{"formula": "RbCd4As3", "sg": "R-3m", "case": "-1% biaxial strain in the (0001) plane", "xc": "DFT (LDA)", "strain energy [meV per atom]": 1.757, "average in-plane stress (tensile positive) [GPa]": -1.127}
{"formula": "IrHf2NbO8", "sg": "Cmm2", "case": "-1.2% uniaxial strain along [100]", "xc": "PET-OMat-S (machine-learned potential)", "strain energy [meV per atom]": 2.203, "uniaxial stress σ (positive in tension) [GPa]": -4.796}